1. 2H-aluminum nitride, Zr–Sc defect pair (Zr(Al)–Sc(Al)), charge 0, spin 1/2, about C1 symmetry, nucleus: Al with 4 N at 1.86 to 1.91 Å, 3.08 Å from the atom with the most spin: r2SCAN on HSE06 geometries ²⁷Al C_Q 3.36 MHz, local spin population from Voronoi analysis 0.071 electrons
2. alpha-alumina in R-3c, rhombohedral, Ir interstitial, charge -2, spin 1/2, about C1 symmetry, nucleus: Al with 5 O at 1.80 to 2.20 Å, 2.29 Å from the atom with the most spin: HSE06 (remark: a lower, rearranged state exists) ²⁷Al C_Q -15.7 MHz, asymmetry parameter η 0.36, local spin population from Voronoi analysis 0.016 electrons, l = 0 projected spin population in the atom's PAW sphere 0.003 electrons, p-orbital spin population in the atom's PAW sphere 0.004 electrons, d contribution to the site's PAW-sphere spin magnetisation 0.001 electrons